Calculations on the (11-20) surface of BaSrGa3Al (P3m1) (4.4 Å film) with LDA yield a WF of 2.69 eV.

Calculations on a (112̄0)-oriented wurtzite cuprous chloride surface (3.7 Å thick) with PBEsol yield a γ_surf of 0.12 J/m^2.